First-principles data

According to DFT (PBEsol), Pd-substituted Mo(110) with 25% Pd in the first atomic layer (remark: the added element's arrangement is assumed) has a vacuum work function of 4.7 eV. According to B3LYP-D4/C-PCM, the first intermediate in the cleavage of the Ge–O bond of the GeO2 cluster model GeCl2(OH)-OGeH3 by OH⁻ in water (3 further explicit waters, etchant at 1 mol/L, associative path; at this point: adduct) has a Ge(central)–O(leaving) bond length of 1.780 Å. At the r²SCAN+SOC + Boltzmann transport with a constant mean free path level, cubic Laves phase LaAl2 (Fd-3m) (relaxed using the r2SCAN functional) (remark: the same calculation in r2SCAN missed its lab check) shows an initial slope dρ_H/dB of the ordinary Hall resistivity at 295 K (negative if electron-like) of 3.72 ×10⁻¹⁰ m³/C. According to optB88-vdW//rev-vdW-DF2, SiCl3CH3(ads) on IrSi(011) (b < a < c setting) with outermost Si layer (remark: the same calculation in rev-vdW-DF2 missed its lab check on binding energies) has a harmonic Gibbs free energy of adsorption at 10 Pa and 200 °C of 0.62 eV, a harmonic Gibbs free energy of adsorption at 10 Pa and 300 °C of 0.86 eV and a harmonic Gibbs free energy of adsorption at 10 Pa and 400 °C of 1.10 eV. At the r²SCAN+rVV10 level, the reaction Cd* + F* + Al(CH3)3(g) → Cd(CH3)* + AlF(CH3)2(g) at a top Cd atom (originally bonded to 7 F) on CdF2 surface with (111) orientation (A = 1.50 nm² per surface cell) (remark: not checked against measurements; a state may be metastable) shows a ΔE of ligand uptake of -0.03 eV. According to r²SCAN on r²SCAN+rVV10 geometries, a Cl atom (bonded to 3 W of the surface; one of 3 alike) of reacted Si2Cl6 (split into ClSi (on W), Cl2Si (on W) and 3 × Cl (on W)) on clean (110) surface of tungsten (surface coverage 0.88 nm⁻²) (remark: other products may be lower) has a ground-state q_Bader(Cl) of -0.61 e, an atoms-in-molecules (AIM) charge on Cl with the core vacancy present and its charge counted of -0.11 e, an increase in the adsorbate's Bader electron population with the core hole (an overestimate of the charge transfer) of 0.59 and a full span of initial-state Cl 2p3/2 XPS shifts within the set of like atoms (highest − lowest) of 0.16 eV. According to HISS, a N-on-O substitution (N(O)) in beta-gallium oxide (3-fold Ga-coordinated O site, mean distance 1.87 Å, total magnetic moment 1 μB for q = +2 and 0 μB for q = +1, metastable configuration for q = +2) (remark: the carrier changes its orbital on the way; such barriers missed their lab check, and real ones can be far lower) has a classical barrier for electron capture at charge state +2 (configuration-coordinate diagram) of 1.70 eV and a ΔEb for e⁻ capture (Marcus), initial charge state +2 of 2.27 eV. According to HSE06 on r²SCAN geometries, a Zn atom (neighbours O at 1.94, 1.95 and 1.96 Å; H at 1.75 Å; nearest metal Ga at 2.88 Å; 1.75 Å from the defect) at interstitial H (charge 0; as H on metal; nearest metals Zn at 1.7 Å, Zn at 1.7 Å, Ga at 2.8 Å, Zn at 2.8 Å and Zn at 3.1 Å) in amorphous 1:3:6 indium-gallium-zinc oxide (remark: a learned potential made the glass; the structure isn't a minimum in HSE06; this form is never the stable one in HSE06) has an integrated s spin density within the atom's PAW sphere of -0.005 electrons, an atomic p spin population (PAW sphere) of 0.018 electrons and an atomic d spin population ρd within the PAW radius of 0.041 electrons. According to r²SCAN+rVV10, a shorted capacitor of wurtzite AlN (0001) between Pt(111) electrodes (10 cation planes thick, fcc Pt strained to fit the film, abrupt single-domain model) (remark: not checked against measurements; an electrode reconstructed) has a polarisation along the film normal at mid-thickness as a proportion of its bulk value of 100 %. At the optB88-vdW//r²SCAN+rVV10 level, an inhibitor layer of butanethiol (bound by BuSH → C4H9S* + ½ H2) on bare copper(110) (slab cell with a surface area of 1.08 nm²) (remark: r2SCAN+rVV10 missed its lab check on layers' densities and losses) shows a reaction energy per added molecule from 5.6 to 6.5 per nm² of 0.10 eV. According to rev-vdW-DF2, CH adsorbed on Si-terminated tetragonal MoSi2(112) (lateral cell area: 1.24 nm²) (remark: the surface itself rearranges) has a work function for an areal density of 10.5 adsorbates per nm² of 3.92 eV, an average net Bader charge on each adsorbate at 10.5 nm^-2 of -1.80 e, a work function for an areal density of 12.1 adsorbates per nm² of 3.97 eV and an average net Bader charge on each adsorbate at 12.1 nm^-2 of -1.79 e. According to LAK on r²SCAN geometries, a Zn atom (bonded to 4 O at 1.93 to 2.05 Å) in amorphous 1:1:2 indium-gallium-zinc oxide (undefected host, quenched structure no. 3) (remark: such values missed their lab check; a learned potential made the glass) has a nuclear quadrupole coupling constant C_Q of ⁶⁷Zn of 22.0 MHz. According to r2SCAN meta-GGA, an O atom (bonded to 3 In and 1 Zn at 1.97 to 2.30 Å) in amorphous 2:1:3 indium-gallium-zinc oxide (undefected host, quenched structure no. 1) (remark: such values missed their lab check; a learned potential made the glass) has an electric quadrupole coupling constant C_Q of the O-17 nucleus of -2.02 MHz and an EFG asymmetry parameter η of 0.47. According to r²SCAN+rVV10, H2S on a fluorinated rutile GeO2(110) slab with 5.6 terminal and 5.6 bridging F per square nanometre (not dissociated, surface concentration 0.93E14 cm-2) has a shortest nonbonded distance from H of the adsorbed species to F of the substrate surface of 2.23 Å and a largest change in S–H bond distance upon adsorption of 0.003 Å. According to transition-state theory with Eckart tunneling on CCSD(T)//ωB97X-D3(BJ), the gas-phase addition OsO4 + H2O → OsO3(OH)2 (remark: not checked against measurements; may be far slower at low pressure; its basis overbinds saddles with such heavy atoms, so the barrier is probably too low) has a log10 k_HPL at 100 °C (k in cm³/molecule/s) of -28.7, a log10 k_HPL at 200 °C (k in cm³/molecule/s) of -25.4, a log10 k_HPL at 300 °C (k in cm³/molecule/s) of -23.2 and a log10 k_HPL at 400 °C (k in cm³/molecule/s) of -21.5. At the scalar-relativistic PBE0 level, the isolated neutral K–Ge diatomic system (lowest-energy state found, classical scattering from the repulsive branch, as a function of c.m. collision energy) (remark: not checked against measurements) shows a diffusion cross-section Q⁽¹⁾ at E = 100 eV of 3.82 Å², a diffusion cross-section Q⁽¹⁾ at E = 300 eV of 2.18 Å², a diffusion cross-section Q⁽¹⁾ at E = 1000 eV of 1.08 Å² and a diffusion cross-section Q⁽¹⁾ at E = 3000 eV of 0.530 Å². According to r2SCAN meta-GGA, the (111) intrinsic stacking fault in ZnSe (zinc selenide) (F-43m) (free-hole density of 2×10²⁰ /cm³) has a normal displacement across the fault (positive for expansion) of 0.031 Å. According to r2SCAN meta-GGA, F on O's site in amorphous In-Ga oxide (In:Ga = 1:1) (charge +1, as a fluoride ion, with F bonded to Ga at 1.85 Å, In at 2.14 Å) (remark: a learned potential made the glass) has a highest harmonic LVM wavenumber of the defect in a rigid host of 485 1/cm and a Bader effective charge of that F of -0.78 e. According to HSE06 on r²SCAN geometries, an O atom (bonded to 2 In and 1 Ga at 1.83 to 2.24 Å) in amorphous In-Ga-Zn oxide (In:Ga:Zn = 2:2:1) (defect-free, quenched sample 2) (remark: such values missed their lab check; a learned potential made the glass; the sign means little, as η is near 1) has an electric quadrupole coupling constant C_Q of the O-17 nucleus of 3.87 MHz. At the rev-vdW-DF2//r²SCAN+rVV10 level, the reaction InCH3(g) + NH2* → NH(InH(CH3))* (insertion in a surface bond) at a surface Ga atom on otherwise H-covered GaN(0001) (H on three top atoms in four, a neighbouring Ga bears H, 1.05 nm² cell) (remark: not checked against measurements; the surface rearranged as it relaxed) shows a pre-reaction adsorption energy, negative when bound of -2.33 eV and a ΔE_rxn from the separated reactants to the product of -1.10 eV. At the r2SCAN meta-GGA level, interstitial N paired with Si substituting for Al in Al (aluminum) (Fm-3m) (supercell size: 108 sites) shows a Si–N distance in the lowest-energy configuration found of 3.34 Å. At the r2SCAN meta-GGA level, an O atom (bonded to 2 In and 1 Zn; 3.76 Å from the defect) at interstitial H (charge +1; as a hydroxyl; nearest metals In at 2.5 Å, Zn at 2.6 Å, In at 2.6 Å, Zn at 2.7 Å and Ga at 2.9 Å) in a-InGaZnO4 (low density, 5.53 g/cc) (remark: not checked against measurements; a learned potential made the glass; includes a lasting rearrangement of the glass; without the cell's charged background, about 0.2 eV higher per unit of positive charge; with the core hole its sign may differ) shows an initial-state O 1s core-level shift (CLS) from the mean O binding energy in the defect-free film of -0.56 eV and a change in the atom's initial-state O 1s binding energy on introducing the defect of -0.10 eV. According to r²SCAN+rVV10, the band of the symmetric C-H stretch of CH3 bonded to N (3 modes per cell) at the reacting site after the step O-H* + Hf(NEtMe)4 → O-Hf(NEtMe)3* + HNEtMe on OH-terminated amorphous SiO2 (4.1 OH nm⁻²) (A_cell = 1.5 nm²) (remark: one small patch, and a learned potential made the glass; the product may have lower forms) has an average bond length for the stretching mode of 1.099 Å and a longitudinal interatomic force constant (Cartesian IFC) of the bond of 28.0 eV/Å². At the HSE06 hybrid DFT level, an N dangling bond (backed by two Si and one Ga) near the interface of Si3N4 on the polar faces of GaN (1.3 Å into the amorphous Si3N4 from interface 1, the Ga face, (0001), of GaN against Si3N4, total charge +1, reaction: N-H + H on an anion → bare N + H2) (remark: one path at one site in one model; the bonds that change differ from those named; the end is hardly a minimum; a lower spin state wasn't relaxed; not checked against measurements) shows an energy difference between final and initial states, E_f − Ei of 5.26 eV. According to transition-state theory on rev-vdW-DF2//r²SCAN+rVV10, the reaction SbH3(g) → SbH2* + H* (dissociative adsorption; SbH2 goes to the Ge atom and H to the Si atom) at the two atoms of one dimer (bare Si and bare Ge) on 2×1-reconstructed Si(001), otherwise H-terminated (lateral cell area of 2.36 nm²) (remark: r2SCAN+rVV10 missed its lab check on barriers) has a log10(k/s⁻¹) from the adsorbed state at 800 °C of 10.8 and a log10(k/s⁻¹) from the adsorbed state at 1000 °C of 11.0. At the r²SCAN + T-matrix and Boltzmann transport level, a Hf-on-Si substitution (Hf(Si)) in β-silicon carbide (neutral charge state, defect density 1×10²⁰ cm⁻³) (remark: this method missed its lab check) shows a lattice thermal conductivity κL at 200 K of 204 W/mK, a lattice thermal conductivity κL at 400 K of 144 W/mK and a lattice thermal conductivity κL at 600 K of 109 W/mK. According to rev-vdW-DF2//r²SCAN+rVV10, acetic acid adsorbed on bare monoclinic HfO2(-111) (coverage 0.76 per nm², reacted: split into C2H3O2 (on Hf) and H (on O), 1 O-H bond opened) (remark: other products may be lower) has an adsorption energy with surface reaction, referenced to the gas-phase molecule (exothermic negative) of -2.60 eV. At the ωB97X-D3(BJ) level, the pre-reaction complex of the gas-phase ligand exchange IrCl3 + Si2H6 → IrHCl2 + SiH3SiH2Cl (spin multiplicity 3) shows a distance between the Ir and Cl atoms whose bond is broken in the reaction of 2.27 Å, an Ir–Cl Mayer BO (bond cleaved in the reaction) of 0.94, a distance between the Si and H atoms whose bond is broken in the reaction of 1.68 Å, a Si–H Mayer BO (bond cleaved in the reaction) of 0.50, a separation of the iridium and hydrogen atoms between which the reaction forms a bond of 1.72 Å and a bond order (Mayer) of the Ir–H bond formed on going from reactants to products of 0.42. At the scalar-relativistic r²SCAN level, the isolated neutral Mn–Ir diatomic system (lowest electronic state found, positive when Ir carries the partial positive charge) shows a μ(R = 1.3 Å) of -0.01 D, a μ(R = 1.4 Å) of -0.04 D, a μ(R = 1.5 Å) of -0.15 D, a μ(R = 1.6 Å) of -0.49 D, a μ(R = 1.8 Å) of -1.65 D and a μ(R = 2 Å) of -1.97 D. At the r²SCAN+SOC + Boltzmann transport with a constant mean free path level, Au3Sr7 (P63mc) (relaxed using the r2SCAN functional) (remark: the same calculation in r2SCAN missed its lab check) shows an apparent carrier concentration from the magnitude of the mean Hall coefficient at 295 K of 2.44 ×10²² cm⁻³ and a μH(295 K) per nm of mean free path of 0.579 cm2/V·s. At the HISS level, N on O's site in amorphous In-Zn oxide (In:Zn = 2:1) (remark: a learned potential made the glass; not checked against measurements, and a related check on crystals missed; a single hole may be bound too weakly) shows a standard deviation over sites of the effective correlation energy U of 0.65 eV. According to HISS, a Si vacancy near the interface of HfO2/SiO2 on Si0.75Ge0.25(001) strained to Si (7.3 Å into the Si0.75Ge0.25 from interface 1, the upper (001) face of Si0.75Ge0.25 against SiO2, at a site bonded to 2 Ge + 2 Si) (remark: one site in one model; not converged with the cell's size; the same calculation in HSE06 missed its lab check) has an effective correlation energy U for defect charge q = -1 of 0.35 eV.